Computed values

tetragonal Ti5 W1 Zn2 [I4/mmm, tetragonal], Nb_Ti center (next to 8 Ti, 2 W and 4 Zn), substituted fraction x = 1/20
functional: r2SCAN+SOC
density of states within about 0.4 eV of the Fermi level: 1.189 states/eV per atom

trigonal Ag3 In3 Ni4 [P-3m1, trigonal]
functional: HSE06
density of states within about 0.4 eV of the Fermi level: 0.386 states/eV per atom